| Crystal | Space group | Theory | Relative energy of the rock-salt form [meV per atom] |
|---|---|---|---|
| zincblende MnSe | - | r²SCAN | 40 |
| beta-HgS | F-43m | r2SCAN+rVV10 | 100 |